Simulation summary

## MnAl in Pm-3m, point defect Rh_{Al}, 1-in-16 replacement
DFT-HSE06 results
DOS within ~0.4 eV of EF: 0.299 states/eV per atom
spin polarization near EF: -40.12 %
largest on-site spin moment: 4.023 Bohr magnetons

## SrMgZn2Ge2, (11-20)-oriented film, film thickness ~9 Å, plane indexed on the ordered lattice, Ag replacing the outermost Zn atoms
DFT-PBEsol results
work function: 3.91 eV

## (110) Cs2RbAsF6 surface in Fm-3m, 10.0 Å thin film
PET-MAD-S 1.6+D3(BJ) (machine-learned potential) results
γ_surf: 0.39 J/m²

## (001) Sn4S5 surface in I4/m, 11.1 Å thin film
DFT (LDA) results
remark: doubtful: it includes the strain energy of another functional's geometry
γ_surf: 0.34 J/m²

## LaFeAl4 in Pmma, point defect Zn_{Al} (next to 6 Al, 2 Fe and 4 La), 1-in-16 replacement
DFT-HSE06 results
ΔE_sub: 0.70 eV

## (010) FrRbCu2Te2 surface in Cm, 4.3 Å thin film
DFT-PBEsol results
ionization energy: 4.19 eV

## (100) LaRu2Ge2 surface in I4/mmm, 6.4 Å thin film
DFT-HSE06 results
calculated band gap: 0.00 eV

## HfTaNbC3 in P3m1, point defect Si_{C} (site 5 of 6), 1-in-24 replacement
DFT-HSE06 results
ΔE_sub: 2.38 eV

## (111) Hf2Ru6C surface in Fm-3m, 18.3 Å thin film
DFT-PBEsol results
γ_surf: 2.83 J/m²

## Ga2AlAsTeS2 in Cm
MACE-MPA-0 (machine-learned potential) results
V/N: 24.9 Å^3/atom

## Co3Ga2Ge2 in Immm
DFT-r2SCAN results
DOS within ~0.2 eV of EF: 0.476 states/eV per atom

## HfTiSnS6 in Cm
rev-vdW-DF2 results
E_f: -1.19 eV/atom